Simulation summary

compound; symmetry; method; result
Cs3Si5H; P6_3/mmc; G0W0 with the Bethe-Salpeter equation (from r2SCAN); "lowest zero-momentum exciton energy EX (G0W0/BSE) 2.42 eV; calculated excitonic binding energy entering the optical bandgap 0.60 eV"
CsTlCl2; Fm-3m; G0W0 with the Bethe-Salpeter equation (from r2SCAN); "lowest zero-momentum exciton energy EX (G0W0/BSE) 5.78 eV; calculated excitonic binding energy entering the optical bandgap 0.67 eV"
magnesium molybdate; F-43m; G0W0 with the Bethe-Salpeter equation (from r2SCAN); "lowest zero-momentum exciton energy EX (G0W0/BSE) 4.58 eV; calculated excitonic binding energy entering the optical bandgap 3.69 eV"
BaSi6ON8; Pnnm; G0W0 with the Bethe-Salpeter equation (from r2SCAN); "lowest zero-momentum exciton energy EX (G0W0/BSE) 5.40 eV; calculated excitonic binding energy entering the optical bandgap 0.38 eV"
NaB2CN; Pbcm; G0W0 with the Bethe-Salpeter equation (from r2SCAN); "lowest zero-momentum exciton energy EX (G0W0/BSE) 2.37 eV; calculated excitonic binding energy entering the optical bandgap 0.24 eV"
WCa2PN5; P2; G0W0 with the Bethe-Salpeter equation (from r2SCAN); "lowest zero-momentum exciton energy EX (G0W0/BSE) 3.14 eV; calculated excitonic binding energy entering the optical bandgap 0.57 eV"
ScYH2Br4; Pm; G0W0 with the Bethe-Salpeter equation (from r2SCAN); "lowest zero-momentum exciton energy EX (G0W0/BSE) 4.25 eV; calculated excitonic binding energy entering the optical bandgap 0.61 eV"
LiZn2AlS4; I-4; G0W0 with the Wannier-Mott model (from r2SCAN); lowest zero-momentum exciton energy EX (G0W0/BSE) 4.60 eV
gallium metaphosphate; P-6c2; G0W0 with the Bethe-Salpeter equation (from r2SCAN); "lowest zero-momentum exciton energy EX (G0W0/BSE) 7.85 eV; calculated excitonic binding energy entering the optical bandgap 1.22 eV"
apatite-type Pb5As3O12Cl; -; G0W0 with the Bethe-Salpeter equation (from r2SCAN); "lowest zero-momentum exciton energy EX (G0W0/BSE) 4.82 eV; calculated excitonic binding energy entering the optical bandgap 0.40 eV"
tetragonal AGS; -; G0W0 with the Wannier-Mott model (from r2SCAN); lowest zero-momentum exciton energy EX (G0W0/BSE) 2.34 eV
Cs2NiO3; Cmcm; G0W0 with the Bethe-Salpeter equation (from r2SCAN); "lowest zero-momentum exciton energy EX (G0W0/BSE) 1.54 eV; lowest singlet exciton binding energy based on G0W0 quasiparticle energies 1.24 eV"
yttrium trichloride; C2/m; G0W0 with the Bethe-Salpeter equation (from r2SCAN); "lowest zero-momentum exciton energy EX (G0W0/BSE) 6.38 eV; calculated excitonic binding energy entering the optical bandgap 1.41 eV"
InZn2LiSe4; Pmn2_1; G0W0 with the Wannier-Mott model (from r2SCAN); lowest zero-momentum exciton energy EX (G0W0/BSE) 2.82 eV